First-principles data

crystal; system; theory; remark; result
V_Ga near the SiO2/(1-100)-oriented GaN interface; d_int = 0.6 Å in GaN (interface #2), 1NN shell: 3 N, 1 O; TASK; "one site in one model; a metastable level in HSE06; a nearby site is lower; a lower state of another sort isn't counted; not converged with the cell's size; the same calculation in HSE06 missed its lab check"; -2/-3 CTL relative to the GaN VBM 2.21 eV
Ga_Si substitutional defect near the Si3N4/GaN interface, polar-face model; a-Si3N4/GaN(0001) Ga-face, interface 1, 5.6 Å into the a-Si3N4, site bonded to 4 N; HSE06; "one site in one model; includes a wider rearrangement of the stack; involves a charge at which the stack's own anions bond to each other; its depth differs with its charge; this method missed its lab check"; "+1/-1 CTL relative to the GaN VBM 1.53 eV; trap depth below the GaN conduction band edge, +1/-1 transition 1.68 eV; Et − Ev (+1/-1), a-Si3N4 1.16 eV; trap level (+1/-1) below EC of a-Si3N4 3.28 eV"